- V2PdAuS4 (P-3m1), Sn substituting for V, 1 in 8: GGA-PBEsol electronic DOS in a window of about ±0.4 eV centered on the Fermi energy 0.441 states/eV per atom, spin polarization ratio near the Fermi energy -3.98 %, total spin magnetic moment of the cell 1.496 μ_B, maximum local spin moment 0.422 μ_B